| Crystal | System | Method | Remark | P 2p3/2 binding energy (referenced to the vacuum level of the adsorbate-free surface, calibrated to one measured line) [eV] |
|---|---|---|---|---|
| amorphous HfO2 with 6.7 OH per nm² | P atom (in C4H10O3P; bonded to 3 O and C) of reacted BuPO3H2 (split into C4H10O3P (on Hf) and H (on O)), coverage 0.42 per nm² | HSE06 ΔSCF on r2SCAN+rVV10 geometries | its lab check passed, but had no case like this; one small patch, and a learned potential made the glass; other products may be lower | 137.61 |